sX-LDA run on AsB₃PSb (space group No. 156), under uniaxial strain of -0.8% in the [0001] direction finished: calculated band gap = 0.79 eV